Calculated properties

DFT (PBEsol) predicts that MgHg4S5 in I-4m2 has a formation energy of -0.44 eV/atom. PET-OMat-S (machine-learned potential) gives Cs2CaS2 in Ibam a formation energy of -1.44 eV/atom. DFT (r2SCAN) predicts that SbSO3F in P21/m has a formation energy of -1.54 eV/atom. WC predicts that Hg4Se3Te in Pmm2 (remark: doubtful: it includes the strain energy of another functional's geometry) has a formation energy of -0.20 eV/atom. SevenNet-l3i5 (machine-learned potential) gives Eu2AgMg in Amm2 (remark: doubtful: it relaxed to a cell whose proportions differ from the given one's by over 8%) a formation energy of -0.19 eV/atom. DFT (r2SCAN) gives Hf4Nb4InGa in Cmmm a formation energy of -0.18 eV/atom. DFT (PBEsol) predicts that Sc4SnN2S in P-6m2 has a formation energy of -1.73 eV/atom. DFT (LDA) predicts that Ga3Al2N4As in R3m (remark: doubtful: it includes the strain energy of another functional's geometry) has a formation energy of -0.89 eV/atom. DFT (LDA) gives Pt2Si in Fm-3m a formation energy of -0.74 eV/atom. In experiments on Pt2Si (I4/mmm), the formation enthalpy is -213 kJ/mol (298 K). MS1 gives BaSrLaTaO6 in R3 a formation energy of -3.21 eV/atom. hybrid DFT (HSE06) predicts that TiCr3 in Immm has a formation energy of 0.82 eV/atom. rVV10 predicts that Mn5Pt in Cmmm (remark: doubtful: it includes the strain energy of another functional's geometry) has a formation energy of 0.02 eV/atom. hybrid DFT (HSE06) predicts that HfRh2Pt in P4/mmm has a formation energy of -1.08 eV/atom. r²SCAN+D3(BJ) predicts that GaBNAs in Amm2 has a formation energy of -0.35 eV/atom. r²SCAN+rVV10 predicts that BaMgAg in P4/nmm has a formation energy of -0.18 eV/atom. hybrid DFT (HSE06) predicts that HfTiMoAu in P4mm has a formation energy of -0.34 eV/atom. DFT (r2SCAN) predicts that Ba3Ti2S7 in I4/mmm has a formation energy of -2.04 eV/atom. AM05 predicts that Mo3Ag in P2/m (remark: doubtful: it includes the strain energy of another functional's geometry) has a formation energy of 0.38 eV/atom. DFT (PBEsol) gives Rb2KPdCl2F4 in I4/m a formation energy of -1.92 eV/atom. DFT (PBEsol) predicts that Hf2Nb2CN2 in Imm2 has a formation energy of -1.18 eV/atom. r²SCAN-L predicts that ZrCuSn in P63mc has a formation energy of -0.37 eV/atom. DFT (r2SCAN) gives ScCuSe2 in P-3m1 a formation energy of -1.23 eV/atom. optB88-vdW gives Sc3Se2P2 in C2/m (remark: doubtful: it includes the strain energy of another functional's geometry) a formation energy of -1.45 eV/atom. SevenNet-l3i5+D3(BJ) (machine-learned potential) predicts that ZnGeTeO6 in P312 has a formation energy of -1.35 eV/atom. r²SCAN+rVV10 gives In3B2As5 in Imm2 a formation energy of -0.04 eV/atom. N12 gives Ba2AlVO6 in Fm-3m a formation energy of -2.70 eV/atom. PET-MAD-S 1.6 (machine-learned potential) gives In4Al3P6As in Cm a formation energy of -0.51 eV/atom. DFT (r2SCAN) predicts that Ge3SiC4 in Pm has a formation energy of 0.82 eV/atom. DFT (r2SCAN) predicts that Mg3ZnNi2In3 in P-62m has a formation energy of -0.09 eV/atom. PET-OMAD-S (machine-learned potential) gives LaInGe in P3m1 a formation energy of -0.62 eV/atom. MS2 gives CaAg2In in P4/mmm a formation energy of -0.18 eV/atom. PET-OMat-S (machine-learned potential) predicts that MgSn5 in Cmmm has a formation energy of -0.01 eV/atom.